Computed values

crystal	system	theory	remark	result
defect complex of an oxygen vacancy and an added sulfur atom near the a-Al2O3/a-InGaZnO4 heterointerface	2.0 Å into the amorphous Al2O3 from interface 1	r2SCAN	one site in one model; a lower structure may be missing; not checked against measurements	passivation reaction energy (negative if exothermic) exchanging atoms with orthorhombic S8 (Fermi level at mid-gap of amorphous InGaZnO4) 0.24 eV; passivation reaction energy (negative if exothermic) from H2S, releasing H2, Fermi level at mid-gap of amorphous InGaZnO4 0.52 eV
near-interface N vacancy with incorporated S in the Si3N4/Si(001) stack	0.1 Å into the Si from interface 1	HSE06	one site in one model; not checked against measurements	passivation reaction energy (negative if exothermic) exchanging atoms with orthorhombic S8 (Fermi level at mid-gap of Si) -3.14 eV; passivation reaction energy (negative if exothermic) from H2S, releasing H2 (Fermi level at mid-gap of Si) -2.71 eV
Si dangling bond (backed by two Ge and one Si) with added S near the interface of HfO2/SiO2 on Si0.75Ge0.25(001) strained to Si	0.6 Å into the Si0.75Ge0.25 from interface 4, the lower (001) face of Si0.75Ge0.25 against SiO2	HSE06	one site in one model; the site was built around H, so may be tight; a lower structure may be missing; the passivant also bonds to other atoms; not checked against measurements	passivation reaction energy (negative if exothermic) exchanging atoms with orthorhombic S8 (Fermi level at mid-gap of Si0.75Ge0.25) -0.90 eV; passivation reaction energy (negative if exothermic) from H2S, releasing H2 (Fermi level at mid-gap of Si0.75Ge0.25) -0.47 eV
defect complex of an oxygen vacancy and an added sulfur atom near the a-Al2O3/a-InGaZn4O7 heterointerface	0.2 Å into the amorphous Al2O3 from interface 1	r2SCAN	one site in one model; a nearby site is lower; a lower state of another sort isn't counted; a lower structure may be missing; not checked against measurements	passivation reaction energy (negative if exothermic) exchanging atoms with orthorhombic S8 (Fermi level at mid-gap of amorphous InGaZn4O7) 0.13 eV; passivation reaction energy (negative if exothermic) from H2S, releasing H2, Fermi level at mid-gap of amorphous InGaZn4O7 0.41 eV